Simulation summary

## tetragonal Ru2ReB3 (I41md, no. 109)
r²SCAN results
formation energy: -0.3 eV per atom

## NaRu4O8 (I4/m)
r²SCAN results
formation energy: -1.2 eV per atom

## VSBr3 (Cmm2)
r2SCAN+U+rVV10 results
formation energy: -0.6 eV per atom

## trigonal U2N2Se (P-3m1, no. 164)
GGA-PBE results
formation energy: -1.5 eV per atom

## CaSe (P63/mmc)
r²SCAN results
formation energy: -2.2 eV per atom
experiment: CaSe (B1, Fm-3m): formation enthalpy -368.2 kJ/mol (298.15 K)

## trigonal MnMgRb2H6 (P-3m1, no. 164)
r²SCAN results
formation energy: -0.3 eV per atom

## GaCrWO6 (Pbcn)
r2SCAN+U results
formation energy: -2.2 eV per atom

## MnO2 (P-31m)
r2SCAN+U results
formation energy: -1.8 eV per atom
experiment: MnO2 (β, P42/mnm): formation enthalpy -520 kJ/mol (298.15 K)